First-principles data

At the HISS level, C substituting for O in α-Al2O3 (net magnetization 0 μB (q = +6), 1 μB (q = +5), metastable geometry for q = +5) (remark: it has rearranged away from the named sites; one charge is never the lowest (negative U); the same atoms are lower as another defect; an unsure charge correction; such values missed their lab check) shows an emission width at 0 K (electron capture at charge +6) of 0.76 eV and an emission width at 0 K (hole capture at charge +5) of 0.74 eV. According to HSE06 on r2SCAN geometries, the 96 O atoms in non-crystalline Ga-Zn oxide of metal composition Ga:Zn = 2:1 (defect-free quenched configuration #7) (remark: such values missed their lab check; a learned potential made the glass) has a mean size of the quadrupole coupling C_Q of ¹⁷O (over all) of 5.05 MHz, a mean size of the quadrupole coupling C_Q of ¹⁷O (over the 3 bonded to 2 metals) of 5.48 MHz, a mean size of the quadrupole coupling C_Q of ¹⁷O (over the 81 bonded to 3 metals) of 5.30 MHz and a mean size of the quadrupole coupling C_Q of ¹⁷O (over the 12 bonded to 4 metals) of 3.32 MHz.